Calculated properties

NbRuP in No. 216 / r²SCANh / computed electronic band gap: 1.0 eV
Ag3Au2Sn in C2 / hybrid DFT (HSE06) / computed electronic band gap: 0.0 eV
Ge in No. 65 / AM05 / computed electronic band gap: 0.0 eV
InAl<sub>3</sub>SbAs<sub>3</sub> in No. 156 / DFT (PBEsol) / computed electronic band gap: 0.3 eV